Simulation summary

* B20 PtGa: r2SCAN lowest principal value of ρe-ph at 300 K from the r2SCAN functional 28.27 μΩ-cm, ratio of the largest to the smallest principal resistivity calculated with r2SCAN 1, ρph(77 K) from Ziman's resistivity formula 5.50 μΩ-cm, r2SCAN phonon-limited TCR at 300 K 0.349 % per K, τ_Drude (300 K, r2SCAN) 15.9 fs, unscreened plasma frequency ωp from the r²SCAN functional 3.30 eV
* ZrBeSi (P6_3/mmc): r2SCAN lowest principal value of ρe-ph at 300 K from the r2SCAN functional 13.72 μΩ-cm, ratio of the largest to the smallest principal resistivity calculated with r2SCAN 1.09, r2SCAN electron-phonon resistivity at 77 K in the Ziman approximation 1.23 μΩ-cm, r2SCAN phonon-limited TCR at 300 K 0.44 % per K, τ_Drude (300 K, r2SCAN) 49.5 fs, unscreened plasma frequency ωp from the r²SCAN functional 2.61 eV
* IrZn (P-6m2): r2SCAN lowest principal value of ρe-ph at 300 K from the r2SCAN functional 4.52 μΩ-cm, ratio of the largest to the smallest principal resistivity calculated with r2SCAN 3.53, ρph(77 K) from Ziman's resistivity formula 1.62 μΩ-cm, r2SCAN phonon-limited TCR at 300 K 0.35 % per K, τ_Drude (300 K, r2SCAN) 10.9 fs, unscreened plasma frequency ωp from the r²SCAN functional 7.20 eV
* ScCu2Si2 (I4/mmm): r2SCAN lowest principal value of ρe-ph at 300 K from the r2SCAN functional 9.53 μΩ-cm, ratio of the largest to the smallest principal resistivity calculated with r2SCAN 1.13, r2SCAN electron-phonon resistivity at 77 K in the Ziman approximation 1.13 μΩ-cm, r2SCAN phonon-limited TCR at 300 K 0.39 % per K, electron momentum relaxation time at 300 K (Drude model) 24.0 fs, unscreened plasma frequency ωp from the r²SCAN functional 4.53 eV
* Mg2Rh4TlSn (P4/mmm): r2SCAN lowest principal value of ρe-ph at 300 K from the r2SCAN functional 4.45 μΩ-cm, ratio of the largest to the smallest principal resistivity calculated with r2SCAN 1.02, r2SCAN electron-phonon resistivity at 77 K in the Ziman approximation 0.72 μΩ-cm, r2SCAN phonon-limited TCR at 300 K 0.36 % per K, electron momentum relaxation time at 300 K (Drude model) 57.9 fs, unscreened plasma frequency ωp from the r²SCAN functional 4.33 eV
* B2 PdBe (Pm-3m): r2SCAN lowest principal value of ρe-ph at 300 K from the r2SCAN functional 10.08 μΩ-cm, ratio of the largest to the smallest principal resistivity calculated with r2SCAN 1, r2SCAN electron-phonon resistivity at 77 K in the Ziman approximation 1.27 μΩ-cm, r2SCAN phonon-limited TCR at 300 K 0.40 % per K, τ_Drude (300 K, r2SCAN) 9.1 fs, unscreened plasma frequency ωp from the r²SCAN functional 7.30 eV
* LiAl2B4 (Immm): r2SCAN lowest principal value of ρe-ph at 300 K from the r2SCAN functional 2.77 μΩ-cm, ratio of the largest to the smallest principal resistivity calculated with r2SCAN 4.63, r2SCAN electron-phonon resistivity at 77 K in the Ziman approximation 0.09 μΩ-cm, r2SCAN phonon-limited TCR at 300 K 0.603 % per K, τ_Drude (300 K, r2SCAN) 30.3 fs, unscreened plasma frequency ωp from the r²SCAN functional 6.49 eV
* ScAgAu3 (Cm): r2SCAN lowest principal value of ρe-ph at 300 K from the r2SCAN functional 10.76 μΩ-cm, ratio of the largest to the smallest principal resistivity calculated with r2SCAN 1.12, r2SCAN electron-phonon resistivity at 77 K in the Ziman approximation 2.13 μΩ-cm, r2SCAN phonon-limited TCR at 300 K 0.352 % per K, τ_Drude (300 K, r2SCAN) 21.0 fs, unscreened plasma frequency ωp from the r²SCAN functional 4.55 eV
* Li2PdF (R-3m): r2SCAN lowest principal value of ρe-ph at 300 K from the r2SCAN functional 3.24 μΩ-cm, ratio of the largest to the smallest principal resistivity calculated with r2SCAN 75.53, r2SCAN electron-phonon resistivity at 77 K in the Ziman approximation 0.73 μΩ-cm, r2SCAN phonon-limited TCR at 300 K 0.372 % per K, τ_Drude (300 K, r2SCAN) 41.3 fs, unscreened plasma frequency ωp from the r²SCAN functional 4.95 eV
* Zr2Zn (I4/mmm): r2SCAN lowest principal value of ρe-ph at 300 K from the r2SCAN functional 45.72 μΩ-cm, ratio of the largest to the smallest principal resistivity calculated with r2SCAN 1.6, r2SCAN electron-phonon resistivity at 77 K in the Ziman approximation 9.67 μΩ-cm, r2SCAN phonon-limited TCR at 300 K 0.352 % per K, τ_Drude (300 K, r2SCAN) 5.6 fs, unscreened plasma frequency ωp from the r²SCAN functional 4.07 eV
* ThCoAl (P-62m): r2SCAN lowest principal value of ρe-ph at 300 K from the r2SCAN functional 30.55 μΩ-cm, ratio of the largest to the smallest principal resistivity calculated with r2SCAN 2.51, r2SCAN electron-phonon resistivity at 77 K in the Ziman approximation 9.48 μΩ-cm, relative temperature coefficient of the electron-phonon resistivity, d(ln ρ)/dT, at 300 K 0.35 % per K, τ_Drude (300 K, r2SCAN) 9.0 fs, unscreened plasma frequency ωp from the r²SCAN functional 3.26 eV
* NaCl-type LuBi: r2SCAN lowest principal value of ρe-ph at 300 K from the r2SCAN functional 25.50 μΩ-cm, ratio of the largest to the smallest principal resistivity calculated with r2SCAN 1, r2SCAN electron-phonon resistivity at 77 K in the Ziman approximation 5.02 μΩ-cm, r2SCAN phonon-limited TCR at 300 K 0.347 % per K, τ_Drude (300 K, r2SCAN) 39.6 fs, unscreened plasma frequency ωp from the r²SCAN functional 2.20 eV